Calculated properties

We ran transition-state theory on r2SCAN+rVV10 on (cyclopentadienyl)tris(dimethylamido)hafnium adsorbed on a full inhibitor layer of benzenethiol (bound by PhSH + NH2* → C6H5S* + NH3; 3.4 per nm²), less one molecule per cell, on amorphous Si3N4 with surface densities of 4.3 NH2 and 4.3 NH per nm² (1.16 nm² surface unit cell) (remark: not checked against measurements; one patch of a glass that a learned potential made; the slab has a lower form; with estimated vibrations) and found that its Arrhenius activation energy of molecular desorption (250 °C) is 0.75 eV, its log10 of the prefactor of molecular desorption in s⁻¹ (250 °C) is 19.1, its log10 of the rate constant of molecular desorption in s⁻¹ (150 °C) is 10.1, its log10 of the rate constant of molecular desorption in s⁻¹ (250 °C) is 11.8 and its log10 of the rate constant of molecular desorption in s⁻¹ (350 °C) is 13.0.
We ran rev-vdW-DF2 on the reaction Al(acac)(CH3)2* → Al(acac)(CH3)* + CH3* on Al-terminated RuAl(100) (acac: acetylacetonate) (remark: this method puts whole depositions too far uphill) and found that its reaction energy (each species adsorbed separately) is 0.01 eV.
When polar orthorhombic (Pca21) ZrO2 with N on 3.12% of the anion sites and compensating vacancies on 1.56% of the O sites (monodomain (111) film under -2% biaxial epitaxial strain, Zr32O61N2 cell, long axis along 1, polarization (relative to fluorite) along 3) is calculated with DFT-PBEsol (remark: not checked against measurements), the piezoelectric constant e33 is -1.57 C/m², the piezoelectric constant e31 is -0.71 C/m², the piezoelectric constant e32 is -1.65 C/m², the piezoelectric constant e15 is -0.08 C/m² and the piezoelectric constant e24 is 0.79 C/m².
We ran r2SCAN + Landauer transport on the W/Ti/W structure with (110)-oriented bcc W on both sides of 4 monolayers of (0001)-oriented hcp Ti (layers bottom-up, 15:14:15 surface cells, max. strain 1.3%, close-packed directions parallel) (remark: this method missed its lab check on sharp joins of pure metals; an idealized interface) and found that its specific resistance is 3.50 fΩ m², its mean electron reflection probability is 73.9 % and its Landauer conductance per area is 0.2110 ×10¹⁵ S/m².
We ran r2SCAN+rVV10//rev-vdW-DF2 on the reaction H2* + Br* → HBr* + H* on Si-terminated hexagonal MoSi2(10-11) (remark: not checked against measurements; the surface itself rearranges) and found that its reaction energy (each species adsorbed separately) is 0.79 eV.
We ran RPBE//rev-vdW-DF2 on Cl loss from Ta(NH)Cl3* to give Ta(NH)Cl2* and Cl* on the N-terminated (10-11) facet of epsilon-TaN (remark: no saddle, as the path falls straight to the products) and found that its energy of the proposed path's top above the adsorbed reactant is 0.18 eV.
We ran PBE0-D3(BJ)/SMD//B3LYP-D4 with no outer waters and a literature proton hydration energy on the aqueous half-reaction [Cu(NO2)(H2O)5]⁺ + e⁻ ⇌ [Cu(NO2)(H2O)3] + 2 H2O (ligand, in any protonation state: nitrite) (remark: the same calculation in ωB97M-V/SMD missed its lab check; the method's mean absolute error on like measurements is 0.38 V) and found that its standard reduction potential vs SHE is 0.45 V.
We ran r2SCAN with semicore states on an O atom (bonded to 3 Ga at 1.82 to 2.32 Å) in amorphous In-Ga mixed oxide with a molar In-to-Ga ratio of 1:5 (quenched, defect-free, sample ID 2) (remark: such values missed their lab check; a learned potential made the glass) and found that its quadrupole coupling C_Q of ¹⁷O is 5.03 MHz.
When the reaction C4H10N* → C4H9* + HN* at a full inhibitor layer of butylamine (bound by BuNH2 → C4H10N* + ½ H2; 6.1 per nm²) on bare Cu(111) (1.48 nm² cell) is calculated with rev-vdW-DF2//r2SCAN+rVV10 (remark: r2SCAN+rVV10 missed its lab check on layers' densities and losses), the activation barrier is 2.08 eV.
When one Ti atom on free-standing monolayer InSe with one Se vacancy in the upper face is calculated with HSE06+rVV10 on r2SCAN+rVV10 geometries (remark: the same calculation in r2SCAN+rVV10 missed its lab check; a lower state that displaces an atom of the sheet isn't counted), the binding energy (at its deepest site, against the free atom, positive if bound) is 3.95 eV and the energy relative to an adatom on the pristine sheet (at its deepest site) is -2.47 eV.
We ran HSE06-D3(BJ)//r2SCAN+rVV10 on the reaction O-GaMe2* + N2O → O-GaMe(OMe)* + N2 (oxidant's insertion; following O-H* + GaMe3 → O-GaMe2* + CH4; the grafted Ga is bonded to one O and one OH of the surface) on hydroxylated β-Ga2O3(010) with 5.8 terminal and 5.8 bridging OH/nm² (surface cell area 1.37 nm²) (remark: not checked against measurements) and found that its adsorption energy before reaction (negative if bound) is -0.30 eV, its reaction energy (from the separated reactants to the separated products) is -2.91 eV, its reaction energy (from the separated reactants to the separated products, at the best site found) is -3.40 eV, its reaction energy (from the separated reactants to the adsorbed products, before desorption) is -3.06 eV and its desorption energy of the gaseous product is 0.15 eV.
When the step in which adsorbed MoO2Br2 and adsorbed H react to give adsorbed MoO2Br and adsorbed HBr on Mo(111) is calculated with harmonic transition-state theory on RPBE//rev-vdW-DF2 (remark: probably too high; no saddle, and the path may rise further), the log10 of the forward rate constant in s⁻¹ (200 °C, per site at unit coverages) is -8.1, the log10 of the forward rate constant in s⁻¹ (300 °C, per site at unit coverages) is -4.0, the log10 of the forward rate constant in s⁻¹ (400 °C, per site at unit coverages) is -1.2 and the log10 of the backward rate constant in s⁻¹ (300 °C, per site at unit coverages) is 9.9.
We ran DD-RSH-CAM on a Si dopant on a W site (SiW) in tungstenite (WS2) in P63/mmc and found that its distance from the Si atom to its nearest neighbour, S (charge 0) is 2.20 Å, its displacement of the Si atom from the lattice site (charge 0) is 0.54 Å, its distance from the Si atom to its nearest neighbour, S (charge -1) is 2.30 Å, its displacement of the Si atom from the lattice site (charge -1) is 0.04 Å, its distance from the Si atom to its nearest neighbour, S (charge -2) is 2.30 Å and its displacement of the Si atom from the lattice site (charge -2) is 0.02 Å.
We ran ωB97M-V/SMD//B3LYP-D4 on the second transition state in the aqueous cleavage of the Al-O bond of [Al(OH)3-OSi(OH)3]⁻ (a cluster model of a silicate of Al) by HF with H3O⁺ (3 further explicit waters, etchant at 1 mol/L, its parts already together, a path on which the metal first binds the new group; at this point: H transfer) and found that its Al-O Wiberg bond order (bond to the leaving group) is 0.40, its intrinsic atomic orbital charge on the central Al is 1.52 e and its intrinsic atomic orbital charge on the leaving O is -0.95 e.
When the gas-phase ion-pair formation e⁻ + ZnHF → ZnF⁺ + H⁻ + e⁻ is calculated with B2GP-PLYP-D3(BJ)//ωB97X-D3(BJ) (remark: not checked against measurements), the thermochemical threshold energy at 0 K is 12.28 eV.
We ran HSE06 + Boltzmann transport with a constant mean free path on HfCuGe2 in P4/nmm (r2SCAN structure) (remark: the same calculation in r2SCAN missed its lab check) and found that its ordinary weak-field Hall coefficient at 295 K (negative if electron-like) (field along a) is 5.24 ×10⁻¹⁰ m³/C, its ordinary weak-field Hall coefficient at 295 K (negative if electron-like) (field along c) is 2.11 ×10⁻¹⁰ m³/C and its ordinary weak-field Hall coefficient at 295 K (negative if electron-like) (averaged over directions) is 4.19 ×10⁻¹⁰ m³/C.
When the reaction [C4H10O3P]H* + MoO2Cl2 → [C4H10O3P]MoOCl2(OH)* at a full inhibitor layer of butylphosphonic acid (bound by BuPO3H2 + OH* → PC4H10O3* + H2O; 4.5 per nm²), less one molecule per cell, on hydroxylated m-ZrO2(-111) surface (4.5 bridging OH/nm²) (1.33 nm² slab cell, gas phase at 10 Pa) is calculated with transition-state theory on rev-vdW-DF2//r2SCAN+rVV10 (remark: not checked against measurements; a chelated product may be lower; an unconfirmed saddle; the product can fall back, so it assumes a further step that takes 1 s; the reference layer relaxed to a lower form; with estimated vibrations), the log10 of the net rate per site in s⁻¹, ignoring competing reactions (250 °C) is -14.4, the log10 of the net rate per site in s⁻¹, ignoring competing reactions (400 °C) is -14.5 and the log10 of the net rate per site in s⁻¹, ignoring competing reactions (550 °C) is -14.5.
We ran DFT-PBEsol on HfO2 (Pca2₁) doped with Ce at 12.5% of the cation sublattice (zero stress, single Hf28Ce4O64 SQS, single domain, axis 1 ∥ long axis, axis 3 ∥ P (fluorite reference)) (remark: not checked against measurements) and found that its piezoelectric constant d33 is -2.6 pm/V, its piezoelectric constant d31 is -2.3 pm/V, its piezoelectric constant d32 is -1.6 pm/V, its piezoelectric constant d15 is -1.9 pm/V, its piezoelectric constant d24 is 8.1 pm/V and its piezoelectric constant d33,f of a clamped film (along c) is -3.93 pm/V.
When the gas-phase reaction ScH3 + H2O → ScH2(OH) + H2 is calculated with PBE0-D3(BJ) (remark: not checked against measurements), the reaction enthalpy at 298 K is -185.7 kJ/mol and the reaction entropy at 298 K and 1 bar is -7 J/(mol K).
We ran LAK on r2SCAN geometries on an O atom (bonded to 4 In at 2.11 to 2.27 Å) in amorphous In-Zn mixed oxide with a molar In-to-Zn ratio of 1:2 (quenched, defect-free, sample ID 2) (remark: such values missed their lab check; a learned potential made the glass) and found that its quadrupole coupling C_Q of ¹⁷O is 2.07 MHz.
We ran DFT-PBEsol on the jump of one host Hf atom into a neighboring Hf vacancy in HfSi2 in Cmcm (jump vector (-1, 0, 0) in fractional coordinates, jump length 3.66 Å) (remark: not checked against measurements; another atom leaves its site on the way) and found that its energy barrier is 5.50 eV.
We ran r2SCAN+rVV10 on the reaction Si-H* + ZrCl4 → Si-Cl* + ZrHCl3 (ligand's swap with surface hydrogen) on dimerized silicon (100)-(2×1) with one Si–H bond per dimer atom (1.18 nm² surface cell) and found that its Si-Cl distance at the transition state (a bond that the reaction forms) is 2.25 Å, its Zr-H distance at the transition state (a bond that the reaction forms) is 1.91 Å, its Si-H distance at the transition state (a bond that the reaction breaks) is 1.93 Å and its Zr-Cl distance at the transition state (a bond that the reaction breaks) is 2.63 Å.
When one Zn adatom on free-standing 1L 1H-MoS2 with one substitutional Re (Re_Mo) (where the adatom comes to rest) is calculated with r2SCAN+rVV10 (remark: the spin state depends on the k-mesh), the Hirshfeld moment of Zn is 0.00 μB and the net spin moment is 1 μB.
We ran scalar-relativistic Hartree-Fock on the isolated neutral F–Rh diatomic system (energy: CM frame, scattering: classical, potential: repulsive part, state: lowest found) (remark: not checked against measurements) and found that its momentum-transfer cross section (at 100 eV) is 2.82 Å², its momentum-transfer cross section (at 300 eV) is 1.67 Å², its momentum-transfer cross section (at 1000 eV) is 0.868 Å² and its momentum-transfer cross section (at 3000 eV) is 0.405 Å².
We ran HSE06 + Boltzmann transport with a constant mean free path on Tl2Pd3Se2 in R-3m (r2SCAN-relaxed structure) (remark: the same calculation in r2SCAN missed its lab check) and found that its ordinary weak-field Hall coefficient at 295 K (negative if electron-like) (field along a) is -2.61 ×10⁻¹⁰ m³/C, its ordinary weak-field Hall coefficient at 295 K (negative if electron-like) (field along c) is -5.71 ×10⁻¹⁰ m³/C and its ordinary weak-field Hall coefficient at 295 K (negative if electron-like) (averaged over directions) is -3.65 ×10⁻¹⁰ m³/C.
When the reaction RuO3(OH)* + H2 → (RuO3(OH)·H2)* (with its H-H bond parted) on AlN(0001), with NH2 on three in four of the top Al atoms and NH3 on the rest, carrying the product of N-H* + RuO4 → N-RuO3(OH)* (1.00 nm² slab cell, gas phase at 10 Pa) is calculated with transition-state theory on HSE06-D3(BJ)//r2SCAN+rVV10 (remark: not checked against measurements; a higher saddle may lie on the way; a structure isn't fully relaxed; the polar slab has an unscreened field; the reference surface relaxed to a lower form; the surface rearranged as it relaxed), the log10 of the reverse rate constant in s⁻¹ (250 °C) is -21.3.
We ran r2SCAN+rVV10 on the reaction SnH3* + H* → SnH2* + H2(g) (elimination from an adsorbed fragment; the group's H leaves with the other site's H) at neighbouring atoms of two dimers in one row (Ge-SnH3 and Ge-H) on otherwise H-terminated Si(001)-(2×1) (surface cell area 2.36 nm²) (remark: not checked against measurements) and found that its reaction energy (to the separated products, at the best site found) is 0.47 eV.
We ran PBE0-D3(BJ)//ωB97X-D3(BJ) on dissociative electron attachment to gas-phase Rh(CO)2(NO) producing Rh(CO)(NO)⁻ and CO (remark: not checked against measurements) and found that its thermochemical threshold energy at 0 K is 0.01 eV.
When Dy-doped polar orthorhombic ZrO2 (Pca2₁) with Dy on 18.8% of cation sites and charge-compensating vacancies on 4.69% of O sites (σ = 0, single SQS configuration, Zr26Dy6O61) is calculated with DFT-r2SCAN (remark: not checked against measurements; the polar phase is strongly distorted; a more distorted form of the stress-free polar phase is lower), the mean optical permittivity is 4.80.
When the surface reaction CH3I(ads) → CH3(ads) + I(ads) on the Mo/N-terminated (001) plane of β-Mo2N is calculated with r2SCAN+rVV10//rev-vdW-DF2 (remark: not checked against measurements), the reaction energy (each species adsorbed separately) is -2.25 eV.
We ran LAK on r2SCAN geometries on a Ga atom (bonded to 4 O; 3.96 Å from the defect) at an O vacancy (charge +2; the missing O was bonded to 2 In, 1 Ga and 1 Zn; nearest metals Zn at 2.2 Å, In at 2.5 Å, In at 2.6 Å, Ga at 3.0 Å and Ga at 3.3 Å) in amorphous InGaZnO4 of low density (5.53 g/cm³) (remark: such values missed their lab check; a learned potential made the glass; includes a lasting rearrangement of the glass) and found that its quadrupole coupling C_Q of ⁷¹Ga is -17.6 MHz.
When a Li dopant on a Ga site (LiGa) in α-GaN (charge 0, spin 1, about Cs symmetry, nucleus: Ga with 4 N at 1.91 to 1.96 Å, 3.84 Å from the atom with the most spin, mean of 2 alike) is calculated with DD-PBE0 on HSE06 geometries, the quadrupole coupling eQVzz/h of ⁶⁹Ga is -12.6 MHz and the net spin on the atom (in its Voronoi cell) is 0.001 electrons.